Compound & Symmetry & Theory & Result \\
\hline
Tm2SiI2 & R-3m & r2SCAN+rVV10 shifted to the HSE06 gap & refractive index extrapolated to infinite wavelength 3.47; high-frequency relative permittivity 12.0; real refractive index (589 nm) 2.57; long-wavelength birefringence 0.982; birefringence value (Δn) at λ = 589 nm 0.791; direct absorption onset at α = 1 μm⁻¹ 0.91 eV \\
LiCuF2 & R-3m & r2SCAN shifted to the HSE06 gap & refractive index extrapolated to infinite wavelength 1.84; high-frequency relative permittivity 3.38; real refractive index (589 nm) 1.91; long-wavelength birefringence 0.308; birefringence value (Δn) at λ = 589 nm 0.373; Abbe no. 17 \\
MgTeO4 & Cmmm & r2SCAN shifted to the HSE06 gap & refractive index extrapolated to infinite wavelength 1.88; high-frequency relative permittivity 3.54; real refractive index (589 nm) 1.92; long-wavelength birefringence 0.116; birefringence value (Δn) at λ = 589 nm 0.115; Abbe no. 31 \\
MnAu2F8 & P-1 & r2SCAN+U+rVV10 shifted to the HSE06 gap & refractive index extrapolated to infinite wavelength 2.30; high-frequency relative permittivity 5.27; long-wavelength birefringence 1.358; birefringence value (Δn) at λ = 589 nm 1.199; direct absorption onset at α = 1 μm⁻¹ 1.30 eV; calculated absorption edge offset above E_g 0.00 eV \\